Simulation summary

[GGA-PBEsol] Heusler Ni₂CuSb (remark: without LO-TO splitting): ω_max(Γ) = 218 cm⁻¹
[PET-OMat-S (machine-learned potential)] La₃Fe₆Si₂Ge [C2/m]: bulk modulus = 92 GPa
[GGA-PBEsol] KMg₄Sb₃ [P4/mmm], at p = 2 GPa: mean atomic volume = 27.8 Å3/atom
[HSE] Cd5SeTe4 [R3m], -1% biaxial strain in the (0001) plane: minimum optical phonon frequency ω_min at the Γ point (imaginary modes negative) = 22.09 cm⁻¹
[PBEsol0] CrSbF₆ [R-3], at the lattice parameters of MoSbF₆ (remark: doubtful: it relaxed to a cell whose proportions differ from the given one's by over 8%): calculated band-gap energy = 5.34 eV
[rVV10] Hf₃S₂Se₃Te [Cm]: E_form = -1.14 eV atom⁻¹
[r²SCAN] Sc4TiO8 [C2/m], -1.5% biaxial strain in the (010) plane (remark: without LO-TO splitting): ω_max(Γ) = 726 cm⁻¹
[GGA-PBEsol] Ba₃Sc₂ZrO₉ [P-3m1], biaxial ε∥ = +3%, (11-20) plane: N(E) within ~0.4 eV of EF = 0.802 states/eV per atom, strain energy per atom = 18.15 meV atom⁻¹, mean in-plane normal stress in the tension-positive convention = 6.358 GPa
[WC] Lu₃GeS₂ [P-3m1]: N(E) within ~0.2 eV of EF = 0.290 states/eV per atom
[PET-OMAD-S (machine-learned potential)] ordered InAs₀.₅Sb₀.₅ [P-4m2]: mean atomic volume = 31.4 Å3/atom
[optPBE-vdW] KRb₃Sr₄Bi₂As₂ [Imm2]: E_form = -0.79 eV atom⁻¹
[PET-OMat-S (machine-learned potential)] HfBC [P6₃/mmc] (remark: without LO-TO splitting): ω_max(Γ) = 874 cm⁻¹